Computed values

- AlCoLiNb in F-43m, point defect Hf_Nb, 1 in 16: r²SCAN a-axis lattice constant 5.926 angstrom, mean dopant–neighbour distance over the 8 closest atoms 2.609 angstrom, ΔV_atom/V_atom 0.371 %